We ran PET-MAD-S 1.6 (machine-learned potential) on orthorhombic Sn2Ge8Se3S3Te4 (Amm2) and found that its energy of formation is -0.1 eV/atom. When tetragonal Pb5Se2Te3 (I4/mmm) is calculated with DFT-LDA, the energy of formation is -0.4 eV/atom. We ran PET-OMAD-S (machine-learned potential) on monoclinic Al4Ga6As3NP6 (C2) and found that its energy of formation is -0.4 eV/atom. When hexagonal Ir6CrMn (P-6m2) is calculated with SCAN+rVV10, the energy of formation is -0.3 eV/atom. We ran DFT (PBEsol) on LaCoIr (Imma) and found that its energy of formation is -0.4 eV/atom. We ran HSE06 hybrid DFT on tetragonal RhMg2 (I4/mmm) (remark: doubtful: it includes the strain energy of another functional's geometry) and found that its energy of formation is -0.6 eV/atom. When tetragonal V3Ti (P4/nmm) is calculated with PET-MAD-S 1.6 (machine-learned potential), the energy of formation is 0.0 eV/atom. When hexagonal MoNb5C6 (P-62m) is calculated with SevenNet-l3i5 (machine-learned potential), the energy of formation is -0.1 eV/atom. We ran HSE06+D3(BJ) on monoclinic PtSn2S5Se (Cm) (remark: doubtful: it includes the strain energy of another functional's geometry) and found that its energy of formation is -0.6 eV/atom. We ran DFT-LDA on NiSnSb (R-3m) (remark: doubtful: it includes the strain energy of another functional's geometry) and found that its energy of formation is 0.0 eV/atom. When monoclinic Sn8IrCoRu2Ca4 (Cm) is calculated with HSE06 hybrid DFT (remark: doubtful: it includes the strain energy of another functional's geometry), the energy of formation is -0.4 eV/atom. We ran r²SCAN+rVV10 on orthorhombic CoScP (Pnma) and found that its energy of formation is -1.2 eV/atom.